Simulation summary

optB86b-vdW predicts that Mg2N3Ta (C2/c) has a calculated band gap of 1.62 eV.
HSE12+SOC predicts that FNa3Te (Pm-3m) has a calculated band gap of 3.42 eV.
AM05 gives Pt4TaV3 (I4/mmm) a calculated band gap of 0.00 eV.
PBEsol predicts that NaPSr (F-43m) has a calculated band gap of 1.57 eV.